SrCa3Po4 [Pm-3m] by DFT-r2SCAN → CBM effective mass 0.36 m_0
SiH8 [I-4m2] by HSE06+D3 (remark: doubtful) → CBM effective mass 1.13 m_0
F6 Ge1 Mn1 [P-1, No. 2] by DFT-HSE06 → CBM effective mass 0.57 m_0
InB2N3 [P63/m] by vdW-DF3-opt2 → CBM effective mass 0.30 m_0
S4 Se2 Sn2 Ti1 [C2/m, No. 12] by r²SCAN+rVV10 (remark: doubtful: the gap is so narrow that the bands may be inverted) → CBM effective mass 0.94 m_0
C4H10N4O2 [P-1, No. 2], under 4 GPa by TASK (remark: doubtful) → CBM effective mass 2.58 m_0
Al2 Ga2 N7 Sc3 [R3m, No. 160], +2.4% uniaxial strain parallel to [11-20] by r²SCAN+D3(BJ)-ATM (remark: doubtful) → CBM effective mass 0.46 m_0
Mg2LiAlSe4 [I-42m] by DFT-HSE06 → CBM effective mass 0.22 m_0
Br14 C20 N4 [P-1, No. 2], under 3 GPa by rVV10 → CBM effective mass 1.45 m_0
Ag2HfTeO6 [R3] by DFT-r2SCAN → CBM effective mass 0.36 m_0
Br1 F1 Na1 [I4/mmm, No. 139] by SCAN → CBM effective mass 0.80 m_0
Ag1 I5 In4 [R-3m, No. 166] by DFT-r2SCAN → CBM effective mass 0.41 m_0
LiCdSeH [R-3m], on the lattice of LiZnSeH by DFT-r2SCAN → CBM effective mass 0.41 m_0
C2H7N3O2 [P-1, No. 2], under 3 GPa by r²SCAN+rVV10 → CBM effective mass 2.80 m_0
As1 Ca2 I1 [P3m1, No. 156] by PBEsol+D3(BJ)+SOC → CBM effective mass 0.74 m_0
Ag3 F1 O4 S1 [P-43m, No. 215] by DFT-r2SCAN → CBM effective mass 0.43 m_0